First-principles data

compound & case & theory & remark & segregation energy relative to a substitutional site in bulk Mo (negative = favorable segregation) [eV] \\
\hline
Mg at a Σ = 13 (510)[001] symmetric tilt GB in body-centred cubic Mo & substituting for Mo 1.3 Å from the boundary plane, one solute atom per 0.76 nm² & DFT (r2SCAN) & this method missed its lab check & -0.09 \\